r²SCAN predicts that Au8CuZn2 (space group C2/m) has a NN Au–Zn separation of 2.69 Å and a NN Cu–Au separation of 2.71 Å.

r²SCAN+rVV10 gives C13H13NO4 (space group C2) a mean C Bader volume of 9.9 Å³, a mean H Bader volume of 6.6 Å³, a mean O Bader volume of 16.3 Å³ and a mean N Bader volume of 6.5 Å³.

r²SCAN+rVV10 gives C18H10F2N2O (space group P-1) a number of electrons in occupied 2p states per C atom of 2.7, a mean energy of the filled carbon 2p states measured from the valence band edge of -4.92 eV, a number of electrons in occupied 1s states per H atom of 0.7, a mean energy of the filled hydrogen 1s states measured from the valence band edge of -5.75 eV, a number of electrons in occupied 2p states per O atom of 4.3 and a mean energy of the filled oxygen 2p states measured from the valence band edge of -5.67 eV.

r²SCAN gives Bi2O3(SeO4) (space group P1) a K0 of 49 GPa.

r²SCAN gives FeNi6Pd (space group P4/mmm) a Bader partial charge averaged over Fe sites of 0.52 e, a Bader partial charge averaged over Ni sites of -0.02 e and a Bader partial charge averaged over Pd sites of -0.39 e.

r²SCAN predicts that Ni3Au2In2 (space group R-3m) has a Fermi-level DOS including spin-orbit effects of 0.56 per eV per atom.

r²SCAN predicts that ScGaSn (space group Cmcm) has an elastic modulus c11 of 131 GPa, an elastic modulus c12 of 38.4 GPa, an elastic modulus c13 of 64.9 GPa, an elastic modulus c22 of 123 GPa, an elastic modulus c23 of 28.8 GPa and an elastic modulus c33 of 145 GPa.

r²SCAN+rVV10 predicts that SSeSr2 (space group P4/mmm) has an elastic modulus c11 of 92.1 GPa, an elastic modulus c12 of 42.0 GPa, an elastic modulus c13 of 16.4 GPa, an elastic modulus c33 of 118 GPa, an elastic modulus c44 of 24.9 GPa and an elastic modulus c66 of 50.7 GPa.

r²SCAN gives Sc4Co2Sn5 (space group P2/m) a Fermi-level DOS including spin-orbit effects of 0.40 per eV per atom.

r²SCAN+rVV10 predicts that RbTlNpBr6 (space group P-31c) has an ab-plane effective electron mass of 12 m_e and a me* along c of 20 m_e.

r²SCAN gives La2O2Se3Sn (space group Pnma) a r2SCAN-calculated gap in the absence of spin-orbit effects of 1.47 eV.

r²SCAN+rVV10 shifted to the HSE06 gap predicts that Rb2PdI3Br (space group Amm2) has a theoretical E_onset − Eg of 0.95 eV, a threshold energy for direct absorption of 10 per micrometer of 2.96 eV, a coefficient of direct absorption for 589 nm light of 0.00 per μm and an ideal solar cell efficiency for a 0.5 μm thick absorber with direct absorption only of 5.5 %.